low-density amorphous InGaZnO₄ (5.24 g/cm³), O atom (bonded to 1 In and 2 Ga at 1.81 to 2.10 Å), defect-free, quenched sample 7; LAK on r²SCAN geometries (remark: such values missed their lab check; a learned potential made the glass); ¹⁷O C_Q: 4.11 MHz
amorphous SiO2 with 4.1 OH per nm², reaction O-H* + Hf(NMe2)4 → O-Hf(NMe2)3* + HNMe2 (Hf(NMe2)4 = tetrakis(dimethylamido)hafnium) at a full inhibitor layer of butyl(dimethylamino)dimethylsilane (bound by SiMe2(nBu)(NMe2) + H* → SiC6H15* + C2H7N; 2.1 per nm²), less one molecule per cell,, 1.45 nm² cell; ωB97M-V//r²SCAN+rVV10 (remark: not checked against measurements; from a constrained structure, not a true saddle; one patch of a glass that a learned potential made; the slab has a lower form); transition-state energy relative to the separated reactants: -1.07 eV; E_a from the adsorbed state: 0.08 eV